Simulation summary

At the HISS+SOC level, BaPtP2 [P2/m] shows a density of states within about 0.2 eV of the Fermi level of 0.051 states/eV per atom.